When YZnGa intermetallic (P63/mmc) is calculated with r2SCAN, the formation enthalpy is -0.67 eV per atom.
When Cd2Sn2SeS3 (I4/mmm) is calculated with r2SCAN, the formation enthalpy is -0.51 eV per atom.
When the zirconium aluminum gallium nitride Zr6AlGa2N3 (C2/m) is calculated with HSE06, the formation enthalpy is -1.19 eV per atom.
We ran r2SCAN on Sc2PAlO6 (R3) and found that its formation enthalpy is -3.04 eV per atom.